First-principles data

Q: What does DFT (LDA) give for a (10-10) slab of sodium bismuthide (Na<sub>3</sub>Bi) (thickness of about 9 Å, with substitution of the outermost Na by K)?
A: The WF is 1.73 eV.

Q: What does DFT-PBE give for the (100) surface of Ge1 Sb1 Ti1 [P4/nmm, #129] (slab thickness = 7.4 Å)?
A: The WF is 4.16 eV.

Q: What does DFT-PBE give for the (11-20) surface of Co1 Ir1 Si4 [R-3m, #166] (slab thickness = 7.8 Å)?
A: The WF is 4.87 eV.

Q: What does DFT-PBEsol give for the (001) surface of C49 titanium disilicide [Cmcm, #63] (slab thickness = 9.0 Å)?
A: The WF is 4.57 eV.
When TiSi2 (Fddd) is measured, the work function is 3.95 eV.